Compound & Symmetry & Case & Functional & Remark & Result \\
\hline
RhPt5Ni4 & P4/mmm, No. 123 & - & DFT (PBEsol) & without LO-TO splitting & highest zone-center phonon frequency 248 cm-1 \\
CrFCl2 & Immm, No. 71 & biaxially strained by +2% in the (001) plane & r²SCAN+rVV10 & - & volume 19.0 Å³/atom \\
NpRh2Ge2 & I4/mmm & - & LDA+SOC & - & density of states within about 0.2 eV of the Fermi level 1.662 states/eV per atom; largest spin moment on one atom 3.089 μB; largest orbital moment on one atom, in size 3.357 μB \\
KAg3CdC6N6 & P312 & +1.5% biaxial strain in the (0001) plane & DFT (r2SCAN) & - & strain normal to the (0001) plane -0.895 % \\